First-principles data

pristine Si(001)(2×1), band of the bend of SiH bonded to three Si (2 modes per cell) at the reacting site after the step SnH4(g) → SnH3* + H* (at the two atoms of one dimer (bare Si and bare Si)), simulation cell of 2.4 nm² by DFT-PBEsol (remark: the product may have lower forms) → intensity-weighted mean harmonic frequency 581 cm^-1
a-SiO2 (4.1 OH/nm²), band of the skeletal bend at N bonded to two C and Si (mixed with the skeletal bend at Si bonded to two C, N and O; one mode per cell) at the reacting site after the step O-H* + SiMe3(NMe2) → O-SiMe2(NMe2)* + CH4, simulation cell of 1.5 nm² by rev-vdW-DF2 (remark: such values missed their lab check in r2SCAN+rVV10; one small patch, and a learned potential made the glass; the product may have lower forms; less sure, as it couples to atoms that were held) → ν̃_harm 411 cm^-1